First-principles data

With DFT-PBEsol, we obtain for the (11-20) surface of RhCo [P-6m2] (6.5 Å film) a density of states within about 0.2 eV of the Fermi energy of 1.470 states/eV per atom, a spin polarisation of the electronic states near the Fermi level of -33.49 % and a highest spin moment of any atom of 1.988 Bohr magnetons.

With DFT-PBE, we obtain for the (11-20) surface of Y2ScAlN4 [R-3m] (6.6 Å film) an IP of 3.29 eV.

Calculations on the (001) VW2Si6 surface [Immm] (4.8 Å thick layer) with DFT-PBEsol yield a computed band-gap energy of 0.00 eV.

With DFT (LDA), we obtain for the (100) D0a MoNi3 surface (8.3 Å thick layer) a mean nearest-neighbour distance of 2.435 Å, a film thickness (nucleus to nucleus) of 6.148 Å and a shortest nearest-neighbor distance of 2.419 Å.

With DFT-PBEsol, we obtain for a neutral vacant Si site in alpha-cristobalite silicon dioxide (simulation box of 24 atoms) an average outward displacement of the defect's nearest neighbors of -0.212 Å and a maximum host-atom displacement of 0.564 Å.

Calculations on a neutral Ta vacancy in ZrTaC2 [R-3m] (28-atom cell, from the pure elements) with MACE-MPA-0 (machine-learned potential) yield a formation enthalpy of 6.16 eV.

With DFT-PBEsol, we obtain for ScV3NiN5 [Amm2] (remark: doubtful: the cell and its end members may not have kept one structure) an enthalpy of mixing ΔH_mix from the P4/mmm end members ScV4N5 and ScNi4N5 of -47.23 meV/atom.

Calculations on InGa2Sn3 [I-4m2] with PET-OMAD-S (machine-learned potential) (remark: doubtful: the cell and its end members may not have kept one structure) yield an enthalpy of mixing ΔH_mix from the I-4m2 end members GaSn and InSn of 12.3 meV/atom.